{"compound": "LiB6C", "space_group": "#38", "method": "HSE", "calculated band gap [eV]": 2.03}
{"compound": "ordered RuGe0.25Si0.75", "space_group": "#146", "method": "DD-r2SCANH with spin-orbit coupling", "calculated band gap [eV]": 0.28}
{"compound": "Ba3PO4N", "space_group": "#14", "method": "HSE", "calculated band gap [eV]": 4.63}
{"compound": "Li2BeGeTe4", "space_group": "#82", "method": "r2SCAN+rVV10", "calculated band gap [eV]": 1.08}
{"compound": "Cu2CdGeO4", "space_group": "P2/c", "method": "r²SCAN", "calculated band gap [eV]": 0.55}
{"compound": "TlCrGeSeS3", "space_group": "P21/m", "method": "HSE", "calculated band gap [eV]": 1.36}
{"compound": "TaO(AsO4)", "space_group": "Pnma", "method": "DD-r2SCANH with spin-orbit coupling", "calculated band gap [eV]": 6.07}
{"compound": "ordered Cs0.5Li0.5Zn6Al", "space_group": "#164", "method": "r2SCAN+rVV10", "calculated band gap [eV]": 0.00}